formula & symmetry & case & theory & remark & surface energy [J/m²] \\
\hline
Y2AuAg3 & P4mm & (110) surface, 7.8 Å film & GGA-PBEsol & - & 1.08 \\
Fr2TeS2 & Cmc2_1 & (110) surface, 6.4-Å-thick slab & HSE & - & 0.12 \\
Ag4ZnIn2 & C2/m & (100) surface, 11.9-Å-thick slab & HSE12s & doubtful: it includes the strain energy of another functional's geometry & 0.69 \\
ZrNi2Sn & P6_3/mmc & (10-10) surface, 11.0-Å-thick slab & WC & doubtful: it includes the strain energy of another functional's geometry & 2.49 \\
HgP2 & P4_32_12 & (001) surface, 14.7-Å-thick slab & GGA-PBEsol & - & 0.41 \\
Hf3Se & Cmcm & (110) surface, 10.1-Å-thick slab & N12 & doubtful: it includes the strain energy of another functional's geometry & 1.87 \\
ordered Ta0.1Nb0.9 & P4/mmm & (101) surface, 6.4-Å-thick slab & GGA-PBEsol & - & 2.78 \\
MoNiB2 & P2_1/m & (010) surface, 7.6-Å-thick slab & r2SCAN+rVV10 & - & 3.61 \\
SrAg2Al2 & I4/mmm & (100) surface, 6.5-Å-thick slab & GGA-PBEsol & - & 0.97 \\
KScO2 & P6_3/mmc & (11-20) surface, 4.8-Å-thick slab & MACE-MPA-0 (machine-learned potential) & - & 0.99 \\
Sr2TaN3 & C2/c & (001) surface, 12.5-Å-thick slab & HSE & - & 0.91 \\
ordered TlCl0.6Br0.4 & C2/m & (010) surface, 6.6-Å-thick slab & r²SCAN & - & 0.19 \\
K2CdGeSe4 & I-42m & (100) surface, 11.9-Å-thick slab & WC & doubtful: it includes the strain energy of another functional's geometry & 0.24 \\
FeCo4Ni7 & P-1 & (001) surface, 12.0 Å film & LDA & doubtful: it includes the strain energy of another functional's geometry & 2.91 \\
Co4PdNi & P3m1 & (11-20) surface, 5.1-Å-thick slab & EAM (force field) & - & 2.03 \\
LaAu2Ag2 & I4/mmm & (100) surface, 4.0 Å film & HISS & doubtful: it includes the strain energy of another functional's geometry & 1.03 \\